[DFT-r2SCAN] LaPt2Cu (space group R-3m): field gradient Vzz (La) = -11.8 ×10²¹ V/m², field gradient's asymmetry (La) = 0.00, quadrupole coupling size (La) = 58.8 MHz, highest NQR line (La) = 12.6 MHz, field gradient Vzz (Cu) = 4.74 ×10²¹ V/m², field gradient's asymmetry (Cu) = 0.00
[DFT-r2SCAN] Mg2AgIn intermetallic (space group I4/mmm, tetragonal): field gradient Vzz (In) = -1.99 ×10²¹ V/m², field gradient's asymmetry (In) = 0.00, quadrupole coupling size (In) = 37.1 MHz, highest NQR line (In) = 6.18 MHz
[DFT-r2SCAN] Sc7Ge2Te2 (space group Imm2, orthorhombic): field gradient Vzz (Ge) = -7.69 ×10²¹ V/m², field gradient's asymmetry (Ge) = 0.35, quadrupole coupling size (Ge) = 36.4 MHz, highest NQR line (Ge) = 6.01 MHz
[DFT-r2SCAN] cesium gadolinium yttrium oxide Cs2GdYO4 (space group P-3m1, trigonal): field gradient Vzz (Cs) = -24.2 ×10²¹ V/m², field gradient's asymmetry (Cs) = 0.00, quadrupole coupling size (Cs) = 2.00 MHz, highest NQR line (Cs) = 0.429 MHz, field gradient Vzz (Gd) = 19.9 ×10²¹ V/m², field gradient's asymmetry (Gd) = 0.00